[r2SCANh] orthorhombic holmium aluminate [#62] (remark: 4f levels left out): computed band gap = 7.46 eV
[HSE06] tetragonal Li₂CdSnTe₄ [#82]: computed band gap = 1.84 eV